| crystal | case | functional | remark | ML thickness (top atom of uncoated substrate to top atom of film, leaving out H) [Å] |
|---|---|---|---|---|
| clean wurtzite ZnO(10-10) | ordered monolayer of the thiol C12H23F3S (R-SH → RS* + H*, R = 12,12,12-trifluorododecyl, H* on a surface anion), coverage 2.39 molecules nm⁻², 2 per surface cell | rev-vdW-DF2 | this kind of calculation missed its lab check | 9.9 |
| adsorbate-free W(110) surface | ordered monolayer of the carboxylic acid C12H25NO2 (R-COOH → RCOO* + ½ H2, R = 11-aminoundecyl), coverage 4.72 molecules nm⁻², 1 per surface cell | rev-vdW-DF2 | this kind of calculation missed its lab check; a carboxylate has bent over, and binds through its carbon too | 14.3 |
| bare monoclinic ZrO2(-111) | ordered monolayer of the alcohol C10H5F17O (R-OH → RO* + H*, R = 1H,1H,2H,2H-perfluorodecyl, H* on a surface anion), 3.38 molecules per nm², 3 per cell | rev-vdW-DF2 | this kind of calculation missed its lab check; protons moved, so the layer isn't quite the equation's product | 12.3 |
| bare rutile TiO2(110) | ordered monolayer of the sulfonic acid C18H38O3S (R-SO3H → RSO3* + H*, R = octadecyl, H* on a surface anion), coverage 5.23 molecules nm⁻², 2 per surface cell | rev-vdW-DF2 | this kind of calculation missed its lab check; sensitive to the slab's thickness; not every molecule is bonded to the surface; protons moved, so the layer isn't quite the equation's product | 23.4 |
| pristine (1-102) face of the α polymorph of Al2O3 | ordered monolayer of the alcohol C10H5F17O (R-OH → RO* + H*, R = 1H,1H,2H,2H-perfluorodecyl, H* on a surface anion), coverage 2.74 molecules nm⁻², 2 per surface cell | rev-vdW-DF2 | this kind of calculation missed its lab check | 10.7 |
| pristine GaN(10-10) | ordered monolayer of the thiol C7H8S (R-SH → RS* + H*, R = benzyl, H* on a surface anion), coverage 4.06 molecules nm⁻², 2 per surface cell | rev-vdW-DF2 | this kind of calculation missed its lab check | 6.5 |
| adsorbate-free Ni(111) surface | ordered monolayer of the alkyne C10H18 (R-C≡CH → RCC* + ½ H2, R = octyl), coverage 3.85 molecules nm⁻², 1 per surface cell | rev-vdW-DF2 | this kind of calculation missed its lab check | 8.3 |
| adsorbate-free Cu(100) surface | ordered monolayer of the sulfonic acid C6H6O3S (R-SO3H → RSO3* + ½ H2, R = phenyl), coverage 5.26 molecules nm⁻², 2 per surface cell | rev-vdW-DF2 | this kind of calculation missed its lab check | 7.0 |
| adsorbate-free Rh(111) surface | ordered monolayer of the phosphonic acid C2H7O3P (R-PO(OH)2 → RPO3H* + ½ H2, R = ethyl), coverage 3.22 molecules nm⁻², 1 per surface cell | rev-vdW-DF2 | this kind of calculation missed its lab check | 4.5 |
| adsorbate-free Co(0001) surface | ordered monolayer of the carboxylic acid C11H5F17O2 (R-COOH → RCOO* + ½ H2, R = 1H,1H,2H,2H-perfluorodecyl), coverage 2.72 molecules nm⁻², 1 per surface cell | rev-vdW-DF2 | this kind of calculation missed its lab check | 13.0 |
| bare CoSi2(111), ending in a Si-Co-Si trilayer | ordered monolayer of the phosphonic acid C4H11O3P (R-PO(OH)2 → RPO3H* + ½ H2, R = butyl), coverage 4.1 molecules nm⁻², 2 per surface cell | rev-vdW-DF2 | this kind of calculation missed its lab check; a packing that reacted further is lower, so the layer may not last | 7.0 |
| adsorbate-free Ir(111) surface | ordered monolayer of the sulfonic acid C6H6O3S (R-SO3H → RSO3* + ½ H2, R = phenyl), coverage 5.24 molecules nm⁻², 2 per surface cell | rev-vdW-DF2 | this kind of calculation missed its lab check | 7.2 |
| bare Mo(110) | ordered monolayer of the alcohol C10H5F17O (R-OH → RO* + ½ H2, R = 1H,1H,2H,2H-perfluorodecyl), 3.58 molecules per nm², 1 per cell | rev-vdW-DF2 | this kind of calculation missed its lab check | 14.0 |
| adsorbate-free Ti(0001) surface | ordered monolayer of the amine C18H39N (R-NH2 → RNH2*, R = octadecyl), coverage 4.49 molecules nm⁻², 1 per surface cell | rev-vdW-DF2 | this kind of calculation missed its lab check; r2SCAN+rVV10's magnetism here may be an artefact; without spin, though the layer may be magnetic | 20.3 |
| adsorbate-free Au(111) surface | ordered monolayer of the phosphonic acid C11H23O3P (R-PO(OH)2 → RPO3H* + ½ H2, R = undec-10-enyl), coverage 3.92 molecules nm⁻², 2 per surface cell | rev-vdW-DF2 | this kind of calculation missed its lab check; without the herringbone reconstruction | 13.2 |
| clean θ-TaN(0001) slab terminated in Ta | ordered monolayer of the carboxylic acid C7H6O2 (R-COOH → RCOO* + ½ H2, R = phenyl), coverage 4.48 molecules nm⁻², 2 per surface cell | rev-vdW-DF2 | this kind of calculation missed its lab check; a carboxylate has bent over, and binds through its carbon too; a packing with broken molecules is lower, so the layer may not last | 6.0 |
| adsorbate-free Ag(111) surface | ordered monolayer of the alkyne C20H38 (R-C≡CH → RCC* + ½ H2, R = octadecyl), coverage 4.63 molecules nm⁻², 1 per surface cell | rev-vdW-DF2 | this kind of calculation missed its lab check | 20.4 |